Computed values

Calculations on cesium zinc oxide (Cs4ZnO3) (P21/c, monoclinic) with r2SCAN+rVV10 yield an elastic modulus c44 of 10.4 GPa, an elastic modulus c55 of 13.3 GPa, an elastic modulus c66 of 7.3 GPa, an elastic modulus c15 of 3.4 GPa, an elastic modulus c25 of 4.0 GPa and an elastic modulus c35 of 2.4 GPa.
With r2SCAN meta-GGA, we obtain for the V-W-Rh compound V5W4Rh (P4/mmm, tetragonal) an elastic modulus c11 of 395 GPa, an elastic modulus c12 of 209 GPa, an elastic modulus c13 of 174 GPa, an elastic modulus c33 of 413 GPa, an elastic modulus c44 of 53.7 GPa and an elastic modulus c66 of 62.3 GPa.
With r2SCAN meta-GGA, we obtain for calcium osmium hydride (Ca2OsH6) (Fm-3m, cubic) an elastic modulus c11 of 133 GPa, an elastic modulus c12 of 28.6 GPa and an elastic modulus c44 of 40.8 GPa.
With r2SCAN meta-GGA, we obtain for β-HgB4O7 an elastic modulus c11 of 295 GPa, an elastic modulus c12 of 53.6 GPa, an elastic modulus c13 of 50.2 GPa, an elastic modulus c22 of 315 GPa, an elastic modulus c23 of 53.5 GPa and an elastic modulus c33 of 374 GPa.